DFT results

compound, symmetry, functional, result
CsPuVCl6, P312, r²SCAN+U, average Cs Bader charge 0.91 e; average Pu Bader charge 2.07 e; average V Bader charge 1.46 e; average Cl Bader charge -0.74 e
trigonal HfTi₃Sb₂As₂, P3m1, DFT (r2SCAN), average Hf Bader charge 1.59 e; average Ti Bader charge 1.37 e; average Sb Bader charge -1.18 e; average As Bader charge -1.67 e
rhombohedral Li₂HfI₆ (lithium hafnium iodide), R-3, r²SCAN+rVV10, average Li Bader charge 0.90 e; average Hf Bader charge 2.10 e; average I Bader charge -0.65 e
Ni8SbAs2, C2/m, DFT (r2SCAN), average Ni Bader charge 0.02 e; average Sb Bader charge 0.25 e; average As Bader charge -0.22 e
trigonal Zr₆O (zirconium oxide), P-31m, DFT (r2SCAN), average Zr Bader charge 0.25 e; average O Bader charge -1.50 e
orthorhombic PdCu₁₄As (palladium copper arsenide), Amm2, DFT (r2SCAN), average Pd Bader charge -0.35 e; average Cu Bader charge 0.04 e; average As Bader charge -0.25 e
tetragonal intermetallic La₁₂YAl₃, P4/mmm, DFT (r2SCAN), average La Bader charge 0.39 e; average Y Bader charge 0.07 e; average Al Bader charge -1.58 e
Ti2PtCuGa2, P-6m2, DFT (r2SCAN), average Ti Bader charge 1.34 e; average Pt Bader charge -1.74 e; average Cu Bader charge -0.66 e; average Ga Bader charge -0.14 e